amorphous Si<sub>3</sub>N<sub>4</sub> surface with 4.3 NH<sub>2</sub> and 4.3 NH groups per nm², as against an amorphous SiO<sub>2</sub> surface with 4.1 OH groups per nm², initial uptake of (ethylcyclopentadienyl)(pyrrolyl)ruthenium with no inhibitor, precursor gas at 10 Pa by transition-state theory on optB88-vdW//r²SCAN+rVV10 (no better than guessing on published processes) (remark: r2SCAN+rVV10 missed its lab check on sticking probabilities; first steps on ideal surfaces, not a film's selectivity; one patch of a glass that a learned potential made; the limits are for a further step that takes 1 s or no time; the slab has a lower form; this approach missed its lab check on selectivity; uptake on SiO2 is rough) → lower limit of log10(uptake rate on Si<sub>3</sub>N<sub>4</sub> / uptake rate on SiO<sub>2</sub>) at 250 °C -11.9, upper limit of log10 of the uptake rate on Si<sub>3</sub>N<sub>4</sub> over that on SiO<sub>2</sub> at 250 °C -9.5